Calculated properties

| Crystal | Symmetry | Case | Method | Remark | Result |
|---|---|---|---|---|---|
| c-In₂O₃ | - | Sn_In-N_O complex, charge 0, on the In site with 6 O at 2.18 Å, atom: In with 1 N at 2.12 Å and 5 O at 2.17 to 2.27 Å, 2.1 Å from the defect | PBEsol ΔSCF on r2SCAN geometries | such values missed their lab check, which had only other elements | In 3d binding energy shift with respect to the corresponding site in the pristine bulk -0.27 eV; In 3d core-level binding energy shift relative to the average over In sites in the perfect crystal -0.26 eV |
| W | Im3̄m | W-site Ru impurity at the mixed dislocation (b = 1/2⟨111⟩, character angle 71°), b = 1/2⟨111⟩, ξ ∥ ⟨111⟩, (110) glide plane, defect repeated periodically every 8.2 Å along the line | GGA-PBEsol | - | bulk value of the shortest Ru bond length 2.74 Å; Löwdin partial charge of Ru in bulk material 0.20 e |
| a-InGaZnO (In:Ga:Zn = 4:1:1) | - | In atom (bonded to 5 O at 2.08 to 2.25 Å), quenched sample no. 2, free of defects | r²SCAN | such values missed their lab check, which had only other elements; a learned potential made the glass; the sign means little, as η is near 1 | ¹¹⁵In C_Q -136 MHz; asymmetry parameter η of the electric field gradient tensor 0.91 |
| the second intermediate in the aqueous cleavage of the Si-N bond of Si(NH2)F2-NH2 (a cluster model of silicon nitride) by OH⁻ | - | 3 further explicit waters, etchant at 1 mol/L, associative path; at this point: adduct | B3LYP-D4/C-PCM | - | Si–N_LG distance (LG: leaving group) 1.987 Å; Si-O bond length (entering group) 1.648 Å; ∠(new bond, bond to LG) 92 ° |
| bare Ru(0001) | - | reaction Hf(NMe2)4 → C8H23HfN4* + H* (by C-H scission; Hf(NMe2)4 = tetrakis(dimethylamido)hafnium) at a full inhibitor layer of benzotriazole (bound by benzotriazole → C6H5N3*; 1.9 per nm²), less one molecule per cell,, 1.57 nm² cell | optB88-vdW//r2SCAN+rVV10 | not checked against measurements | ETS relative to the separated reactants -1.62 eV; activation barrier from the adsorbed state 0.46 eV; change in transition-state energy on inhibition, inhibited minus uninhibited, most favourable site on each surface 1.10 eV; reaction energy with the products still adsorbed, referenced to the separated reactants -2.33 eV |
| gas-phase abstraction Ru(chd)(CO)3 + H → Ru(cyclo[CH2CHCHCHCHCH])(CO)3 + H2 | - | chd: 1,3-cyclohexadiene | PW6B95-D3(BJ)//ωB97X-D3(BJ) | the same calculation in ωB97M-V missed its lab check on transition metals' reaction enthalpies | heat of reaction ΔH at 298 K -76.1 kJ/mol |
| wurtzite AlN | P63mc | Si migration by the interstitial mechanism, path: the lowest for long-range travel within one plane, charge +4 | HSE | depends on the cell's size; a rival form or path lies close; not checked against measurements | pressure derivative of the migration barrier, dE_m/dP 8.2 Å3; ∂Em/∂ε_biax in the (001) plane, tensile strain positive -55 meV/%; (∂Em/∂ε)_min over orientations, uniaxial stress along [100], tension positive -22 meV/%; upper limit over orientations of the slope of hopping barrier versus tensile strain, uniaxial loading along [100] -15 meV/% |
| the reaction AlH2(N(CH3)3)* → AlH(N(CH3)3)* + H* on Al/Sc-terminated Al3Sc(111) | - | - | r2SCAN+rVV10//rev-vdW-DF2 | this method puts whole depositions too far uphill | surface reaction energy ΔE, each adsorbate in its own cell -0.12 eV |
| short-circuited SrRuO₃/BaTiO₃/SrRuO₃ (001) capacitor with a tetragonal P4mm film and RuO₂-terminated electrodes | - | 9 cation planes thick, ending in BaO, cubic perovskite SrRuO3 strained to fit the film, abrupt single-domain model, polarity named as it started | spin-polarized r2SCAN+rVV10 on geometries relaxed without spin | the same calculation in HSE06 missed its lab check; the film is so thin that its interfaces distort its middle; the film lost most of its polarization as it relaxed | n-type Schottky barrier with polarisation pointing away from the interface 0.64 eV; electron barrier Φe at the interface with positive bound polarization charge 0.58 eV; Φp (P pointing away from the interface) 1.54 eV; Schottky barrier for holes ΦBp (P toward the contact) 1.60 eV |
| a 3-atom Fe cluster on Si(111), with one H on each top Si atom | - | lowest form found, including any reaction with the surface | r2SCAN+rVV10 | this method missed its lab check; it reacts with the surface, and a lower structure may well be missing | cluster binding energy per atom vs. separated adatoms on the surface (positive = bound) 0.48 eV; energy per atom relative to the bulk metal 1.81 eV; Eb/n relative to isolated gas-phase atoms (positive = bound) 3.07 eV |
| gas-phase dissociative ionization e⁻ + HtBu-amd → CH3C(NH)NC(CH3)3 + tBu⁺ + 2 e⁻ | - | parent molecule: N,N'-di-tert-butylacetamidine | ωB97M-V//ωB97X-D3(BJ) | - | thermochemical threshold at 0 K 9.90 eV |
| BaTiO₃ | P4mm | tetragonal perovskite structure, in shear on (010) along [001], other stresses relaxed | r²SCAN | this method missed its lab check; in r2SCAN the structure is unstable, or nearly so, even before it's strained; earlier instabilities weren't tested | ideal shear strength (ISS) taken as the first peak in true stress 9.97 GPa |
| the gas-phase reaction AlH(CH3)2 → AlH(CH3) + CH3 | - | - | rev-vdW-DF2//PBE0-D3(BJ) | not checked against measurements | ΔH_rxn at 298 K 329.2 kJ/mol |
| (541) symmetric tilt boundary in a Σ21 [1̄11] bicrystal of fcc Au | - | - | RPBE | not checked against measurements; may depend on the cell's size | W_sep 1.00 J m⁻² |
| amorphous SiO₂ with 4.1 OH/nm² | - | reaction [CH3O3S]* + HfCl4 → Cl* + [CH3O3S]HfCl3 at a full inhibitor layer of methanesulfonic acid (bound by MeSO3H + OH* → CH3SO3* + H2O; 3.4 per nm²), lateral cell area 1.45 nm², under 10 Pa of gas | transition-state theory on optB88-vdW//r2SCAN+rVV10 | not checked against measurements; one patch of a glass that a learned potential made; the slab has a lower form; with estimated vibrations | log₁₀ of the net reaction rate per surface site (s⁻¹) at 150 °C, side reactions ignored -2.6; log₁₀ of the net reaction rate per surface site (s⁻¹) at 250 °C, side reactions ignored -2.2; log₁₀ of the net reaction rate per surface site (s⁻¹) at 350 °C, side reactions ignored -2.1 |
| LuAu3 | Pmmn | r2SCAN structure, axes a < c < b | HSE06 + Boltzmann transport with a constant mean free path | not checked against measurements | transverse orbital magnetoresistance Δρ/ρ at Bλ = 100 T nm (averaged over three axes) 2.9 %; transverse orbital magnetoresistance Δρ/ρ at Bλ = 1000 T nm (averaged over three axes) 63 %; longitudinal orbital MR (three-axis average, field × mean free path = 100 T nm) 1.3 %; longitudinal orbital MR (three-axis average, field × mean free path = 1000 T nm) 18 % |
| SiGe (space group F-43m) doped with C to 1.5×10²¹ cm⁻³ (6.25% substitution of Si) | - | chemically ordered alloy, periodic neutral impurities, r2SCAN lattice of the undoped host, spin-orbit coupling neglected | HSE06 on r2SCAN geometries | not checked against measurements | L-valley energy relative to the conduction band minimum in the undoped host 0.426 eV |
| the reaction SiHCl3* → SiCl3* + H* on Rh(211) | - | - | RPBE//rev-vdW-DF2 | it probably has a faster way to split; further bonds break past the saddle | apparent activation energy relative to the gas-phase reactant 0.40 eV |
| an adlayer of CH2CHCH2 on Co/Si-terminated CoSi(100) | - | 1.17 nm² cell | r2SCAN+rVV10//rev-vdW-DF2 | not checked against measurements; the slab's lower magnetic state isn't used | mean formation energy per adsorbate at 0.9 per nm², against CH₄(g) and H₂(g) 2.02 eV; mean formation energy per adsorbate at 1.7 per nm², against CH₄(g) and H₂(g) 2.05 eV; mean formation energy per adsorbate at 2.6 per nm², against CH₄(g) and H₂(g) 2.12 eV; mean formation energy per adsorbate at 3.4 per nm², against CH₄(g) and H₂(g) 2.17 eV; mean formation energy per adsorbate at 4.3 per nm², against CH₄(g) and H₂(g) 2.34 eV; mean formation energy per adsorbate at 5.1 per nm², against CH₄(g) and H₂(g) 2.60 eV |
| NiSi | Pnma | Cu diffusion via vacancies, replacing silicon, paired with a vacancy on the Si sublattice, b shortest and c longest axis, rich limits from elemental solids or vacancy formation energy falling to zero, secondary compounds ignored | r²SCAN | this method missed its lab check; diffusion in real samples may be far faster | Ea for diffusion, equilibrium cv, Ni-rich 1.96 eV; Ea for diffusion, equilibrium cv, Si-rich 2.90 eV |
| reaction of Ga(CH₃)₃ with HCl to form Ga(CH₃)₂Cl and CH₄ in the gas phase | - | - | PW6B95-D3(BJ)//ωB97X-D3(BJ) | - | heat of reaction ΔH at 298 K -157.0 kJ/mol |
| gas-phase dissociative electron attachment e⁻ + CH2SiMe3 → CH3Si(CH2)CH3 + CH3⁻ | - | parent molecule: trimethylsilylmethyl radical | CCSD(T)//ωB97X-D3(BJ) | not checked against measurements | thermochemical threshold at 0 K 2.21 eV |
| Al/Co-terminated CoAl(110) with adsorbed H₂O | - | - | detailed balance with unit sticking on optB88-vdW//rev-vdW-DF2 | the same calculation in rev-vdW-DF2 missed its lab check on binding energies | log10(k_des/s⁻¹) at 200 °C 10.6; log10(k_des/s⁻¹) at 300 °C 11.3; log10(k_des/s⁻¹) at 400 °C 11.8 |
| Se_Ga point defect in suspended monolayer GaSe | - | - | r2SCAN+rVV10 | - | stable charge state at midgap Fermi level -1 e |
| amorphous Al₂O₃ with 7.2 OH/nm² | - | reaction O-H* + GaMe3 → O-GaMe2* + CH4 (GaMe3 = trimethylgallium), surface cell area 1.11 nm² | r2SCAN+rVV10 | one patch of a glass that a learned potential made; the slab has a lower form | atoms-in-molecules (AIM) charge of the reacting O atom at the transition state -1.58 e; atoms-in-molecules (AIM) charge of the reacting H atom at the transition state 0.46 e; atoms-in-molecules (AIM) charge of the reacting Ga atom at the transition state 1.48 e; atoms-in-molecules (AIM) charge of the reacting C atom at the transition state -0.50 e |
| clean (111) surface of copper | - | dichlorobis(cyclopentadienyl)hafnium adsorbed, surface cell area 0.88 nm² | transition-state theory on optB88-vdW//r2SCAN+rVV10 | not checked against measurements | Arrhenius activation energy of molecular desorption at 250 °C 0.84 eV; decadic logarithm of the molecular desorption rate constant in s⁻¹ at 150 °C 7.2; decadic logarithm of the molecular desorption rate constant in s⁻¹ at 250 °C 9.1; decadic logarithm of the molecular desorption rate constant in s⁻¹ at 350 °C 10.4; decadic logarithm of the molecular desorption rate constant in s⁻¹ at 450 °C 11.3 |
| Cl atom elimination from PbOCl₂ upon gas-phase electron capture to leave the PbOCl⁻ anion | - | - | CCSD(T)//ωB97X-D3(BJ) | not checked against measurements | thermochemical threshold at 0 K -1.52 eV |
| splitting of surface-bound TaCl into adsorbed tantalum and chlorine atoms on Al-terminated Al₃Ta(110) | - | - | optB88-vdW//rev-vdW-DF2 | the same calculation in rev-vdW-DF2 missed its lab check | transition-state energy relative to the adsorbed reactant 0.91 eV |
| gas-phase dissociative ionization e⁻ + BCl2(OiPr) → BCl(OiPr) + Cl⁺ + 2 e⁻ | - | - | r2SCAN-D4//ωB97X-D3(BJ) | not checked against measurements | thermochemical threshold at 0 K 18.04 eV |
| amorphous In-Ga-Zn oxide (In:Ga:Zn = 3:1:1) | - | O atom (neighbours Ga at 1.93 Å (which has 5 O), Zn at 1.96 Å (4 O), Zn at 2.02 Å (4 O), In at 2.20 Å (4 O); 3.29 Å from the defect) at an O vacancy holding one H (charge -1; as H on metal; the missing O was bonded to 3 In; nearest metals In at 1.8 Å, In at 2.0 Å, In at 2.5 Å, Zn at 2.6 Å and In at 3.6 Å) | r²SCAN | such values missed their lab check; a learned potential made the glass; metals trap two of the electrons, and in HSE06 such forms are almost never as stable as charge +1 | ¹⁷O C_Q -2.98 MHz; asymmetry parameter η of the electric field gradient tensor 0.16 |
| amorphous Si3N4 with 4.3 NH2 and 4.3 NH per nm² | - | Cl atom (bonded to Hf; one of 4 alike) of intact adsorbed HfCl4, coverage 0.86 per nm² | HSE06 ΔSCF on r2SCAN+rVV10 geometries | its lab check passed, but had no case like this; one small patch, and a learned potential made the glass; the surface is metastable, as it has a lower form | Cl 2p3/2 XPS peak position on a binding-energy scale zeroed at the adsorbate-free surface's vacuum level and calibrated with one measured line 202.37 eV |
| reaction InCl₂(OH)(g) + e⁻ → InCl₂⁺(g) + OH(g) + 2e⁻ | - | - | B2GP-PLYP-D3(BJ)//ωB97X-D3(BJ) | not checked against measurements | thermochemical threshold at 0 K 11.56 eV |